Computed values

Calculations on NdMnTi2O6 (P4_2/nmc, tetragonal) with DFT (r2SCAN) yield a ΔEf of -3.15 eV per atom. With r2SCAN+rVV10, we obtain for TlTiSbO6 (P312, trigonal) a ΔEf of -1.97 eV per atom. Calculations on Si9N11 (P6/m) with DFT (r2SCAN) yield a ΔEf of -1.11 eV per atom. Calculations on BaLu2O4 (Pnma, orthorhombic) with hybrid DFT (HSE06) yield a ΔEf of -3.38 eV per atom. With DFT (r2SCAN), we obtain for TbCrSi (P-62m, hexagonal) a ΔEf of -0.56 eV per atom. Calculations on Na2IrN (P3_112, trigonal) with DFT (r2SCAN) yield a ΔEf of -0.18 eV per atom. Calculations on TaMoSi2N5 (R3m, rhombohedral) with DFT (r2SCAN) yield a ΔEf of -1.08 eV per atom. With r2SCAN+rVV10, we obtain for TlSc2InTe4 (R-3m, rhombohedral) a ΔEf of -1.03 eV per atom.